Simulation summary

the reactant complex of the gas-phase protolysis Sc(N(CH3)2)3 + CH3OH → Sc(N(CH3)2)2(CH3O) + HN(CH3)2, singlet | ωB97X-D3(BJ) | interatomic distance R(Sc-N) for the bond cleaved during the reaction 2.02 Å | Sc–N Mayer BO (bond cleaved in the reaction) 0.83 | interatomic distance R(H-O) for the bond cleaved during the reaction 0.97 Å | H–O Mayer BO (bond cleaved in the reaction) 0.92 | Sc-O bond distance (bond that forms during the reaction) 2.24 Å | MBO of the Sc–O bond that forms in the reaction 0.32
TS1 (ScF₂(H₂O)-NHSc(OH)₂(H₂O) + HF, Sc–N cleavage, ScN cluster model, aq.), 3 further explicit waters, etchant at 1 mol/L, a path on which the metal first binds the new group; at this point: Sc-F forms | B3LYP-D4/C-PCM | Sc–N_LG distance (LG: leaving group) 2.191 Å | magnitude of the imaginary vibrational frequency 120 cm^-1 | forming Sc–F bond distance 2.784 Å | angle θ between the incipient bond and the bond to the leaving group (LG) 77 degrees